[HSE06 on r²SCAN geometries] amorphous In-Ga oxide (In:Ga = 1:5), Ga atom (bonded to 4 O at 1.82 to 1.85 Å), defect-free, quenched sample 8 (remark: such values missed their lab check; a learned potential made the glass): quadrupole coupling C_Q of ⁷¹Ga = -11.0 MHz
[HSE06 on r²SCAN geometries] a-GaZnO (Ga:Zn = 2:1), Ga atom (bonded to 4 O; to 5 O without the defect; 2.28 Å from the defect) at an O vacancy (charge 0; the missing O was bonded to 2 Ga and 1 Zn; nearest metals Ga at 1.6 Å, Zn at 1.8 Å, Ga at 2.3 Å, Ga at 2.5 Å and Zn at 3.4 Å) (remark: such values missed their lab check; a learned potential made the glass; the sign means little, as η is near 1): quadrupole coupling C_Q of ⁷¹Ga = 22.0 MHz
[DFT (r2SCAN)] a-InGaO (In:Ga = 1:2), Ga atom (bonded to 4 O at 1.82 to 1.90 Å), quenched sample no. 3, free of defects (remark: such values missed their lab check; a learned potential made the glass): quadrupole coupling C_Q of ⁷¹Ga = 10.8 MHz, field-gradient asymmetry η = 0.63
[HSE06 on r²SCAN geometries] non-crystalline In–Ga–Zn oxide with [In]:[Ga]:[Zn] = 5:1:3, Ga atom (bonded to 4 O at 1.81 to 1.89 Å) (the lower in coupling of 2 such), quenched sample no. 5, free of defects (remark: such values missed their lab check; a learned potential made the glass): quadrupole coupling C_Q of ⁷¹Ga = -13.8 MHz
[LAK on r²SCAN geometries] a-InGaO (In:Ga = 1:1), Ga atom (bonded to 4 O; 3.11 Å from the defect) at an O vacancy with one H 2.5 Å away (charge -1; as H on metal; the missing O was bonded to 3 In; the metals nearest to the vacant site are In at 1.6 Å, In at 1.9 Å, In at 2.2 Å, Ga at 3.2 Å and In at 3.5 Å) (remark: such values missed their lab check; a learned potential made the glass; metals trap two of the electrons, and in HSE06 such forms are almost never as stable as charge +1): quadrupole coupling C_Q of ⁷¹Ga = 14.7 MHz
[HSE06 on r²SCAN geometries] a-InGaO (In:Ga = 2:1), Ga atom (bonded to 5 O; 2.81 Å from the defect) at an O vacancy holding two H (charge 0; as two H on metals; the missing O was bonded to 2 In and 2 Ga; nearest metals In at 1.9 Å, Ga at 2.1 Å, In at 2.1 Å, Ga at 2.9 Å and Ga at 3.4 Å) (remark: such values missed their lab check; a learned potential made the glass; includes a lasting rearrangement of the glass): quadrupole coupling C_Q of ⁷¹Ga = -21.6 MHz
[DFT (r2SCAN)] a-GaZnO (Ga:Zn = 1:1), Ga atom (bonded to 4 O at 1.82 to 1.90 Å) (the lower in coupling of 2 such), quenched sample no. 7, free of defects (remark: such values missed their lab check; a learned potential made the glass): quadrupole coupling C_Q of ⁷¹Ga = 21.8 MHz, field-gradient asymmetry η = 0.61
[DFT (r2SCAN)] amorphous Ga2O3, Ga atom (with a share of the trapped electrons; neighbours O at 1.88, 1.90 and 1.94 Å; nearest metal Ga at 2.37 Å; 1.02 Å from the defect) at an O vacancy with one H 3.0 Å away (charge -1; as H on metal; the missing O was bonded to 3 Ga; the metals nearest to the vacant site are Ga at 1.0 Å, Ga at 1.8 Å, Ga at 2.5 Å, Ga at 3.0 Å and Ga at 3.2 Å) (remark: such values missed their lab check; a learned potential made the glass; metals trap two of the electrons; includes a lasting rearrangement of the glass): quadrupole coupling C_Q of ⁷¹Ga = -24.9 MHz, field-gradient asymmetry η = 0.74